r2SCAN on HSE06 geometries run on alpha-aluminium oxide (No. 167), Ca–vacancy complex (CaAl–VAl), charge -3, spin 1/2, about C1 symmetry, nucleus: O with 4 Al at 1.87 to 2.05 Å, 2.74 Å from the atom with the most spin (remark: in a test radical the isotropic part was over 25% off the all-electron value) finished: isotropic ¹⁷O hyperfine coupling a = -7.92 MHz, axial ¹⁷O hyperfine coupling b (A∥ = a + 2b) = -6.73 MHz
HSE06 run on monoclinic hafnium dioxide (No. 14), S–vacancy complex (SO–VHf), charge -1, spin 1/2, on the O site with 3 Hf at a mean 2.08 Å, about C1 symmetry, nucleus: O with 3 Hf at 2.06 to 2.11 Å, 3.11 Å from the atom with the most spin (remark: this charge is never the stable one) finished: isotropic ¹⁷O hyperfine coupling a = -12.9 MHz, axial ¹⁷O hyperfine coupling b (A∥ = a + 2b) = -5.07 MHz, quadrupole coupling eQVzz/h of ¹⁷O = 0.62 MHz, field-gradient asymmetry η = 0.70, net spin on the atom (in its Voronoi cell) = 0.038 electrons, net s spin on the atom (in its PAW sphere) = 0.002 electrons
r2SCAN on HSE06 geometries run on monoclinic ZrO2 (P21/c), Ga on Zr's site next to Ta on Zr's site, charge -1, spin 1/2, about C1 symmetry, nucleus: O with 1 Ta at 2.03 Å and 2 Zr at 2.09 to 2.12 Å, 2.03 Å from the atom with the most spin (remark: in a test radical the isotropic part was over 25% off the all-electron value) finished: isotropic ¹⁷O hyperfine coupling a = 0.47 MHz, axial ¹⁷O hyperfine coupling b (A∥ = a + 2b) = -3.85 MHz
HSE06 run on HfZrO4 (Pc), Si on Hf's site next to a vacancy of O, polar orthorhombic phase, Hf and Zr in alternate (001) planes, charge -1, spin 1/2, on the O site with 2 Hf and 1 Zr at a mean 2.11 Å, about C1 symmetry, nucleus: O with 1 Si at 1.72 Å and 2 Zr at 2.09 to 2.22 Å, 1.72 Å from the atom with the most spin finished: isotropic ¹⁷O hyperfine coupling a = -6.60 MHz, axial ¹⁷O hyperfine coupling b (A∥ = a + 2b) = -4.13 MHz, quadrupole coupling eQVzz/h of ¹⁷O = -3.46 MHz, field-gradient asymmetry η = 0.77, net spin on the atom (in its Voronoi cell) = 0.043 electrons, net s spin on the atom (in its PAW sphere) = 0.001 electrons